Within MACE-MPA-0 (machine-learned potential), MoZr$_{2}$VN$_{4}$ [P4mm] is found to have a minimum optical phonon frequency ω$_{min}$ at the Γ point (imaginary modes negative) of 21.24 cm-1.

CuGaAsCl [Cc] (-1.5% uniaxial strain along [010]) was studied in DFT (PBE), where its energy difference ΔE with respect to the unstrained lattice equals 1.082 meV/atom and its uniaxial stress σ (positive in tension) equals -0.917 GPa.